Task: estimate the HSE06 result for Y2In2GaN5 (R-3m).
Answer: computed minimum direct energy gap 2.383 eV

Task: estimate the vdW-DF3-opt1 result for orthorhombic ordered In0.25Ga0.75P0.25As0.75 (Pmm2).
Answer: volume 24 Å^3/atom

Q: What does r2SCAN-L give for tetragonal NiMg (P4/mmm)?
A: The near-Fermi-level density of states (DOS, window half-width ≈ 0.2 eV) is 0.402 states/eV per atom and the average Fermi velocity is 5.539 10⁵ m/s.

Task: estimate the PET-OMAD-S (machine-learned potential) result for rutile GeO2 (P42/mnm) (-2.25% biaxial strain in the (110) plane, other dimensions held).
Answer: strain energy per atom 21.04 meV/atom and average in-plane stress (tensile positive) -16.74 GPa